DFT results

Formula, Symmetry, Case, Theory, Remark, H − H(R-3c) [meV per atom]
YAlO3 (yttrium orthoaluminate), "Imma, #74", at 2 GPa, DFT-PBE, doubtful: it includes the strain energy of another functional's geometry, -1.88